| formula | space group | system | theory | remark | result |
|---|---|---|---|---|---|
| TaW5Mo6 (001) | No. 71 | 13.4 Å thin film | DFT (r2SCAN) | - | mean distance to the nearest neighbour 2.692 Å; distance between the film's outermost nuclei 11.18 Å; shortest distance between two atoms 2.636 Å |
| MnPd3Ga2 (110) | No. 123 | 6.6 Å thin film | DFT (r2SCAN) | - | mean distance to the nearest neighbour 2.599 Å; distance between the film's outermost nuclei 4.730 Å; shortest distance between two atoms 2.516 Å |
| MoCo2 | - | (001)-oriented film, approximately 8 Å in thickness, {0001}-oriented in the parent hexagonal frame, nickel in place of the outermost cobalt | DFT (PBEsol) | - | mean distance to the nearest neighbour 2.461 Å; height between the outermost atoms 6.171 Å; distance from a replaced site to the nearest atom of the rest of the film 2.484 Å |
| Au2Ag3 (001) | No. 12 | 4.5 Å thin film | DFT (r2SCAN) | - | mean distance to the nearest neighbour 2.812 Å; distance between the film's outermost nuclei 3.331 Å; shortest distance between two atoms 2.803 Å |
| Au2Cu2Sn (100) | No. 127 | 13.8 Å thin film | DFT (r2SCAN) | - | mean distance to the nearest neighbour 2.614 Å; distance between the film's outermost nuclei 12.30 Å; shortest distance between two atoms 2.530 Å |
| Rh (0001) | No. 166 | 19.6 Å thin film | DFT (r2SCAN) | - | mean distance to the nearest neighbour 2.660 Å; distance between the film's outermost nuclei 17.40 Å; shortest distance between two atoms 2.648 Å |
| Ni2Si | Pmmn | (010) surface, 7.5 Å film | DFT (r2SCAN) | - | mean distance to the nearest neighbour 2.296 Å; distance between the film's outermost nuclei 5.904 Å; shortest distance between two atoms 2.281 Å |
| Mn2Co3Ge | P-3m1 | (10-10) surface, 10.4 Å film | DFT (PBEsol) | - | mean distance to the nearest neighbour 2.385 Å; distance between the film's outermost nuclei 9.242 Å; shortest distance between two atoms 2.231 Å |
| Ba3CuIn (010) | No. 12 | 8.6 Å thin film | DFT (r2SCAN) | - | mean distance to the nearest neighbour 3.083 Å; distance between the film's outermost nuclei 7.730 Å; shortest distance between two atoms 2.422 Å |
| ScGeTe4 | Cmc21 | sheet, 1 layer | r2SCAN+rVV10 | - | mean distance to the nearest neighbour 2.732 Å; height between the outermost atoms 7.563 Å; lattice constant a 3.908 Å; lattice constant b 11.10 Å |
| Mn2Pd6Ag (100) | No. 12 | 16.4 Å thin film | DFT (r2SCAN) | not the ground state | mean distance to the nearest neighbour 2.693 Å; distance between the film's outermost nuclei 15.02 Å; shortest distance between two atoms 2.625 Å |
| Mg6In2Ga (10-10) | No. 189 | 6.9 Å thin film | DFT (r2SCAN) | - | mean distance to the nearest neighbour 2.903 Å; distance between the film's outermost nuclei 5.007 Å; shortest distance between two atoms 2.809 Å |
| Ni | Fm-3m | (111) surface, 14.0 Å film | DFT (PBEsol) | - | mean distance to the nearest neighbour 2.435 Å; distance between the film's outermost nuclei 11.94 Å; shortest distance between two atoms 2.426 Å |
| Ga3PAs2 (110) | No. 20 | 15.9 Å thin film | hybrid DFT (HSE06) | - | mean distance to the nearest neighbour 2.423 Å; distance between the film's outermost nuclei 14.93 Å; shortest distance between two atoms 2.344 Å |
| Ti6RuFe | - | (100)-oriented film, film thickness ca. 11 Å, Miller indices {110} in the underlying tetragonal lattice, Co substitution at the outermost Fe positions | DFT (PBEsol) | - | mean distance to the nearest neighbour 2.558 Å; height between the outermost atoms 8.427 Å; distance from a replaced site to the nearest atom of the rest of the film 2.436 Å |
| PbSnS2 (010) | No. 12 | 10.3 Å thin film | DFT (r2SCAN) | - | mean distance to the nearest neighbour 2.673 Å; distance between the film's outermost nuclei 8.288 Å; shortest distance between two atoms 2.471 Å |
| IrBiSb (100) | No. 14 | 18.3 Å thin film | DFT (r2SCAN) | - | mean distance to the nearest neighbour 2.641 Å; distance between the film's outermost nuclei 16.58 Å; shortest distance between two atoms 2.524 Å |
| ZrNbRu2 (110) | No. 225 | 4.5 Å thin film | DFT (r2SCAN) | - | mean distance to the nearest neighbour 2.576 Å; distance between the film's outermost nuclei 2.595 Å; shortest distance between two atoms 2.537 Å |
| MgPdAu6 (100) | No. 139 | 8.0 Å thin film | DFT (r2SCAN) | - | mean distance to the nearest neighbour 2.803 Å; distance between the film's outermost nuclei 6.050 Å; shortest distance between two atoms 2.757 Å |
| Li9BiSb2 (001) | No. 71 | 13.9 Å thin film | hybrid DFT (HSE06) | - | mean distance to the nearest neighbour 2.750 Å; distance between the film's outermost nuclei 11.93 Å; shortest distance between two atoms 2.697 Å |
| MoAs2 (010) | No. 12 | 8.2 Å thin film | DFT (r2SCAN) | - | mean distance to the nearest neighbour 2.544 Å; distance between the film's outermost nuclei 6.933 Å; shortest distance between two atoms 2.464 Å |
| BaV2O6 | C2/m | (010) surface, 7.5 Å film | DFT (PBEsol) | - | mean distance to the nearest neighbour 1.785 Å; distance between the film's outermost nuclei 6.077 Å; shortest distance between two atoms 1.631 Å |
| Ge2ZrF8 | No. 12 | 2D sheet, 1 ML | r2SCAN+rVV10 | - | mean distance to the nearest neighbour 1.952 Å; height between the outermost atoms 2.812 Å; lattice constant a 7.232 Å; lattice constant b 9.113 Å |
| WRh3 (311) | No. 221 | 10.4 Å thin film | DFT (r2SCAN) | - | mean distance to the nearest neighbour 2.553 Å; distance between the film's outermost nuclei 9.158 Å; shortest distance between two atoms 2.404 Å |
| Ca4InSb (101) | No. 123 | 17.2 Å thin film | DFT (r2SCAN) | - | mean distance to the nearest neighbour 3.220 Å; distance between the film's outermost nuclei 15.15 Å; shortest distance between two atoms 3.135 Å |
| K5AuCl4 (010) | No. 12 | 4.4 Å thin film | hybrid DFT (HSE06) | - | mean distance to the nearest neighbour 3.006 Å; distance between the film's outermost nuclei 3.395 Å; shortest distance between two atoms 2.972 Å |
| IrSb2 | P21/c | (010) surface, 13.1 Å film | DFT (r2SCAN) | - | mean distance to the nearest neighbour 2.593 Å; distance between the film's outermost nuclei 11.91 Å; shortest distance between two atoms 2.490 Å |
| Ru3CoNi2 (010) | No. 8 | 7.8 Å thin film | DFT (PBEsol) | - | mean distance to the nearest neighbour 2.444 Å; distance between the film's outermost nuclei 6.299 Å; shortest distance between two atoms 2.401 Å |
| K3OBr (100) | No. 127 | 10.9 Å thin film | hybrid DFT (HSE06) | - | mean distance to the nearest neighbour 2.691 Å; distance between the film's outermost nuclei 9.939 Å; shortest distance between two atoms 2.382 Å |
| Fr2PoCl4Br2 (100) | No. 139 | 7.7 Å thin film | hybrid DFT (HSE06) | - | mean distance to the nearest neighbour 2.888 Å; distance between the film's outermost nuclei 7.428 Å; shortest distance between two atoms 2.562 Å |
| Au5Al (10-10) | No. 189 | 8.6 Å thin film | DFT (PBEsol) | - | mean distance to the nearest neighbour 2.687 Å; distance between the film's outermost nuclei 7.003 Å; shortest distance between two atoms 2.602 Å |
| Cr2Se2ClI | Pmm2 | sheet, 1 layer | r2SCAN+rVV10 | - | mean distance to the nearest neighbour 2.506 Å; height between the outermost atoms 5.712 Å; lattice constant a 3.640 Å; lattice constant b 5.008 Å |